1. V_In near the Al2O3/In0.5Ga0.5As(110) interface, d = 2.6 Å from interface 2 into In0.5Ga0.5As, bottom (110) face of In0.5Ga0.5As facing Al2O3, 4-fold As coordination: HISS (remark: one site in one model; one charge is only metastable; includes a wider rearrangement of the stack; the defect moves or rebonds away from this site; not converged with the cell's size; a charge may be bound only by the small cell; an unsure charge correction; the same calculation in HSE06 missed its lab check) ε(-1/-3) − E_VBM, In0.5Ga0.5As 0.97 eV